Simulation summary

Compound & Case & Theory & Remark & Total energy relative to the ferroelectric orthorhombic (Pca2_1) film [meV per formula unit] \\
\hline
monoclinic (P21/c) ZrO2 with Al on 6.25% of the cation sites and compensating vacancies on 1.56% of the O sites & clamped to the polar phase's (001) plane at -1% biaxial strain, in its own lowest orientation, one quasi-random Zr30Al2O63 cell & LDA & not checked against measurements & -19.8 \\
tetragonal (P42/nmc) Hf0.5Zr0.5O2 with Mg on 3.12% of the cation sites and compensating vacancies on 1.56% of the O sites & clamped to the polar phase's (111) plane at 0% biaxial strain, in its own lowest orientation, one quasi-random Zr16Hf15MgO63 cell & PBEsol & the same calculation in r2SCAN+rVV10 missed its lab check & 35.9 \\
P21/c ZrO2 with 3.12% of the cations replaced by Mg, charge-balanced by O vacancies at 1.56% site concentration & epitaxially strained to the (001) plane of the polar phase at 0% biaxial strain, in its own lowest-energy orientation, single Zr31MgO63 SQS & PBEsol & not checked against measurements & -44.7 \\
Ti-doped tetragonal Hf0.5Zr0.5O2 (P42/nmc) with 6.25% of the cation sites substituted & epitaxially strained to the (001) plane of the polar phase at -2% biaxial strain, in its own lowest-energy orientation, single Hf15Zr15Ti2O64 SQS & r²SCAN & the same calculation in r2SCAN+rVV10 missed its lab check; the tetragonal cell has distorted in this method & 40.4 \\